Calculated properties

Formula	Case	Method	Remark	Result
(101)-oriented alpha-cristobalite SiO2 with a silanol number of 4.9 OH/nm2 (all single silanols)	reaction O-SiH2(NEt2)* + H2 → O-SiH3* + HNEt2 (co-reactant's ligand exchange; following O-H* + SiH2(NEt2)2 → O-SiH2(NEt2)* + HNEt2; the grafted Si is bonded to one O of the surface), 1.63 nm² supercell	r2SCAN+rVV10	-	top of the slab's occupied states referenced to vacuum after the step once any gaseous product has left -8.04 eV; slab LUMO energy relative to vacuum after the reaction step (any gaseous product removed) -1.44 eV; change in outward dipole moment per cell from the pre-reaction to the post-reaction surface (any gaseous product removed) -0.34 e Å
clean AlAs(001)-c(4×4)β	reaction GaCl3(g) → GaCl2* + Cl* (dissociative adsorption) at the two atoms of one dimer (bare As and bare As), the dimer is the middle one of its block, 1.28 nm² cell	transition-state theory on r2SCAN+rVV10	this method missed its lab check on barriers	log_10 r for barrier crossing from the gas phase (r in s⁻¹ per unoccupied site, p = 1 Torr, T = 400 °C) -3.7; log_10 r for barrier crossing from the gas phase (r in s⁻¹ per unoccupied site, p = 1 Torr, T = 550 °C) -2.6; log_10 r for barrier crossing from the gas phase (r in s⁻¹ per unoccupied site, p = 1 Torr, T = 700 °C) -1.9; log10 surface reaction rate constant (s⁻¹, from the adsorbed state, 400 °C) 0.8; log10 surface reaction rate constant (s⁻¹, from the adsorbed state, 550 °C) 3.0; log10 surface reaction rate constant (s⁻¹, from the adsorbed state, 700 °C) 4.5